Crystal	Space group	Functional	Remark	Electron band mass [m_0]
SnTiZrS₆	Cm	HSE06+D3(BJ)	-	0.57
Ag₂LiSO₄F	P4̄2m	HSE03+SOC	-	0.51
cubic perovskite barium metasilicate	-	DFT (PBEsol)	-	0.23
Cd2SnSe2S2	Fmm2	DFT (PBEsol)	-	0.16
ordered GeS₀.₄Se₀.₂Te₀.₄	C2/m	hybrid DFT (HSE06)	doubtful	0.14
Be₆S₅O	P31m	DFT (PBEsol)	-	0.50
HgAuCsTe₂	Cmme	DFT (PBEsol)	-	0.39
CdBeSi₂As₄	I4̄	HLE16	doubtful	0.14
MgBe₃SeTe₃	R3m	DFT (r2SCAN)	-	0.40
TaCsOI₃Br	P1	DFT (PBEsol)	-	1.03
Hf₃SrBaS₈	Cm	DFT (LDA)	doubtful	0.64
PdZrBa₂O₆	Fm3̄m	optB88-vdW	doubtful	0.36
lithium azide (LiN₃)	R3̄m	MS-PBEl	-	1.90
Ga₃TlTe₄S₄	P1	N12	doubtful: the gap is so narrow that the bands may be inverted	0.32
B₃P₂N	P3m1	DFT (LDA)	-	0.46
Ag₂AsPN₄	I4̄	vdW-DF3-opt1	-	0.29
BeCaBaN₂	Cmcm	MVS	doubtful	0.89
ordered K₀.₅Li₀.₅BeP	P3̄m1	DFT (r2SCAN)	-	0.55
Ga₂Al₃NPAs₃	Cm	DFT (PBEsol)	-	0.09
PbCa₄TeSe₄	I4/m	r2SCAN+rVV10	-	0.44
Sn₂CdI₄Br₂	C2/m	hybrid DFT (HSE06)	-	0.40
PtCa₂O₄	Cmmm	DFT (r2SCAN)	-	1.25
AgKTe	P6̄m2	DFT (PBEsol)	doubtful: the gap is so narrow that the bands may be inverted	0.06
AlZn₃ScO₆	R3m	DFT (r2SCAN)	-	0.36